compound	space group	system	functional	remark	result
scission of surface-bound RuCl2(CO)3 into surface-bound RuCl2(CO)2 and CO on Ru(0001) predosed with Al to 13.8 atoms/nm²	-	1.02 nm² cell	harmonic transition-state theory on r2SCAN+rVV10//rev-vdW-DF2	the same calculation in rev-vdW-DF2 missed its lab check on clean surfaces' barriers; the surface itself rearranges; only an estimate, as no saddle converged; may be too fast, as any rise to the separated fragments isn't counted	log₁₀ of the surface reaction probability per collision from the gas phase at 300 °C 0.0
reaction MoHCp(CO)3* → MoH(CO)3* + (Cp)* on Mo(110) precovered with 1.7 (Cp) per nm²	-	1.75 nm² cell	RPBE//rev-vdW-DF2	only an estimate, as no saddle converged; the clean surface's value is doubtful	ΔΔE_TS (covered − clean, each vs. gas phase) 0.88 eV
adsorbed acacH (enol) on the bare TaC(100) surface	-	coverage 0.78 per nm², intact	r2SCAN+rVV10	-	surface deformation energy 0.93 eV; ΔE_def of the adsorbate 3.04 eV; E_int between the deformed adsorbate and surface -6.04 eV; dispersion component of the adsorption energy from the nonlocal correlation functional -0.64 eV
Si	-	substitutional Au atom complexed with vanadium at an interstitial site, charge -1, spin 3/2, about C3v symmetry, nucleus: Si with 4 Si at 2.32 to 2.36 Å, 4.81 Å from the atom with the most spin, mean of 3 alike	DD-PBE0 on HSE06 geometries	sensitive to the k-mesh; the isotropic part lacks core polarization	isotropic hyperfine constant a(²⁹Si) -16.0 MHz; ²⁹Si anisotropic hyperfine parameter b (with A∥ = a + 2b) -0.56 MHz
unsupported (110) nanosheet comprising 8 cationic layers of m-Hf0.5Zr0.5O2 (P21/c)	-	Hf and Zr in alternate planes, with 1 × (O added as a peroxide) on each face per 38 Å² cell	r2SCAN+rVV10	not checked against measurements	mean cation–anion bond length in cation layer 1 (numbered from the higher-vacuum-level side) 2.092 angstrom; mean cation–anion bond length in cation layer 2 (numbered from the higher-vacuum-level side) 2.150 angstrom; mean cation–anion bond length in cation layer 3 (numbered from the higher-vacuum-level side) 2.126 angstrom; mean cation–anion bond length in cation layer 4 (numbered from the higher-vacuum-level side) 2.129 angstrom; mean cation–anion bond length in cation layer 5 (numbered from the higher-vacuum-level side) 2.129 angstrom; mean cation–anion bond length in cation layer 6 (numbered from the higher-vacuum-level side) 2.127 angstrom
Cu2O	Pn-3m	N on O's site next to a vacancy of O, charge 0, Cs but nearly C2v symmetry, local vibrational mode: the 3rd highest of 3	r2SCAN	its lab check passed, but had no case like this; a nearby empty level may soften the modes too much; may lie within the host's longitudinal optical band	wave number within the harmonic approximation 681 1/cm; localised-mode wavenumber in the harmonic approximation for ¹⁵N rather than ¹⁴N on the defect's N site 665 1/cm
amorphous In-Zn-O with In:Zn = 1:3	-	Zn atom (bonded to 4 O; 2.45 Å from the defect) at an O vacancy with one H 3.9 Å away (charge -1; as H on metal; the missing O was bonded to 1 In and 3 Zn; the metals nearest to the vacant site are Zn at 1.5 Å, Zn at 1.7 Å, Zn at 1.8 Å, Zn at 2.6 Å and Zn at 2.9 Å)	r2SCAN	such values missed their lab check; a learned potential made the glass; metals trap two of the electrons, and in HSE06 such forms are almost never as stable as charge +1	⁶⁷Zn quadrupole coupling constant (C_Q) 10.4 MHz; EFG tensor asymmetry 0.10
cassiterite (SnO2)	-	In–N complex (In_Sn–N_O), in its lowest form at each charge	HSE06	the pair may not be bound; the supercell may bias an open shell's anisotropy; its two charges lie on unlike sites or axes; not checked against measurements	Fermi level above E_V at which the stable charge state changes between +3 and -1, for a hydrostatic volume change of -1.5% 1.463 eV; Fermi level above E_V at which the stable charge state changes between +3 and -1, for a hydrostatic volume change of +1.5% 1.496 eV; Fermi level above E_V at which the stable charge state changes between +3 and -1, with -2% biaxial strain in the (001) plane 1.472 eV; Fermi level above E_V at which the stable charge state changes between +3 and -1, with +2% biaxial strain in the (001) plane 1.519 eV; thermodynamic transition level (+3/-1) relative to the valence band maximum, uniaxial stress along [100] giving -1% strain, energetically preferred orientation 1.483 eV; thermodynamic transition level (+3/-1) relative to the valence band maximum, uniaxial stress along [100] giving +1% strain, energetically preferred orientation 1.488 eV
an O vacancy with added H near the interface of SiO2 on Si(001)	-	0.5 Å into the amorphous SiO2 from interface 1	TASK	one site in one model; the same calculation in HSE06 missed its lab check	thermodynamic transition level ε(+1/0) relative to the Si valence band maximum 0.78 eV; thermodynamic transition level ε(0/-1) relative to the Si valence band maximum 0.62 eV
surface reaction SiH2Cl2_ad → SiHCl2_ad + H_ad on Si-terminated WSi2(112) (tetragonal phase) in the presence of 14.5 coadsorbed F per nm²	-	1.24 nm² cell	optB88-vdW//rev-vdW-DF2	the same calculation in rev-vdW-DF2 missed its lab check on clean surfaces' barriers; the layer has a lower arrangement that the search missed; the surface itself rearranges; counts from the reactant's rearranged layer; may include a further rebuilding of the surface	saddle-point energy with respect to the gaseous reactant 1.01 eV; ΔΔE_TS (covered − clean, each vs. gas phase) 1.14 eV
aminated monoclinic HfO2(001) (bridging NH2: 3.8 nm⁻², bridging OH: 3.8 nm⁻²)	-	Cl atom (bonded to Cl; accepting an H bond from N) of intact adsorbed Cl2, coverage 0.95 per nm²	HSE06 ΔSCF on r2SCAN+rVV10 geometries	not checked against measurements; the surface is metastable, as it has a lower form; at best metastable, as a reacted form is lower; a bond of the surface opens	Cl 2p3/2 core-level shift with respect to Cl bound to another Cl in gaseous Cl2 -6.05 eV
a shorted capacitor of polar (Pca21) HfO2 (001) between Mo(110) electrodes	-	8 cation planes thick, bcc Mo strained to fit the film, abrupt single-domain model, polarization counted from cubic fluorite, with 1/2 O removed for each outermost cation at its top interface, polarized toward the top interface	r2SCAN+rVV10	not checked against measurements	zero-field out-of-plane polarisation of the structure at the film centre, referenced to the cubic fluorite phase 48.0 μC/cm2; D at the film center 46.1 μC/cm2; strain normal to the interface at the film's mid-thickness, taking bulk with the same in-plane lattice as zero 0.1 %; bulk ⟨Δz⟩ (mean out-of-plane polar cation–anion offset) 0.29 angstrom